DFT results

Within DFT-r2SCAN, a neutral vacant germanium site in monoclinic Ti$_{2}$GeSi in P2$_{1}$/m (Ge-rich) is found to have an E$_{f}$ (unrelaxed) of 2.51 eV.